Simulation summary

We ran HSE06 on r²SCAN geometries on an O atom (bonded to 2 In, 1 Ga and 1 Zn; 3.70 Å from the defect) at an O vacancy holding one H (charge -1; as H on metal; the missing O was bonded to 1 In, 1 Ga and 2 Zn; nearest metals Ga at 1.7 Å, Zn at 1.9 Å, In at 2.4 Å, Zn at 2.5 Å and Ga at 3.5 Å) in a-InGaZnO4 (cooling rate 3 K/ps) (remark: such values missed their lab check; a learned potential made the glass; it may ionize in a larger cell; metals trap two of the electrons, and in HSE06 such forms are almost never as stable as charge +1) and found that its ¹⁷O quadrupole coupling constant (C_Q) is -2.72 MHz.

We ran r2SCAN meta-GGA on N on O's site next to a vacancy of O in monoclinic HfO2 (space group P21/c) (charge +1, on the O site with 3 Hf at 2.04 to 2.14 Å and the O site with 4 Hf at 2.14 to 2.25 Å, atom: N with 4 Hf at 2.07 to 2.29 Å and 1 O at 2.64 Å, part of the defect) and found that its N Bader charge q (ground state) is -1.74 e.

When interstitial F in amorphous In-Ga-Zn oxide (In:Ga:Zn = 3:1:2) (at a site where it rests at charge -1 as a fluoride ion, with F bonded to In at 2.07 Å, In at 2.11 Å, Fermi level at the conduction band minimum, against ½F2) is calculated with HSE06 (relaxed in HSE06) (remark: a learned potential made the glass; not checked against measurements; one site in one model), the formation energy of the defect in the -1 charge state is -3.18 eV.

We ran r²SCAN-D4/SMD//B3LYP-D4 on the aqueous cleavage of the Si-O bond of SiF2-O in the ring SiF2O(SiH2O)3 (a cluster model of SiO2) by water (3 further explicit waters, in pure water, associative path) (remark: this method missed its lab check) and found that its Gibbs energy of activation at 25 °C taken as the largest increase from the reactants or any preceding minimum is 38.4 kJ/mol and its log10 of the reaction rate per bond in 1/s from the Eyring equation for pure water at 25 °C is 6.1.